Calculated properties

BiO(IO3) in Pca21, #29; r²SCAN+rVV10; calculated band gap of the monolayer: 2.91 eV; calculated minimum direct band gap of the monolayer: 3.26 eV; calculated Eg (monolayer, with SOC): 2.59 eV
EuPd2Si2 in I4/mmm, (101) surface, ending in half a plane of Eu over Pd; DFT (r2SCAN); E_surf: 1.30 J/m^2